DFT results

Crystal	Symmetry	Case	Method	Calculated band-gap energy [eV]	experimental value
LiBeAs	P4/nmm, no. 129	using the LiBeP cell parameters	GW (G0W0 from PBE)	1.60	-
hexagonal Li3P	P63/mmc	+2% biaxial strain in the (0001) plane, other dimensions held	GW (G0W0 from PBE)	1.55	-
Ti2AlC MAX phase	P63/mmc	+3% biaxial strain in the (0001) plane, other dimensions held	WC	0.00	unstrained Ti2AlC (MAX phase, P63/mmc): band gap 0 eV (a metal, no gap)
CuAu-ordered GaAlN$_{2}$	-	biaxially strained by +0.5% in the (001) plane	HSE06@PBE	4.14	-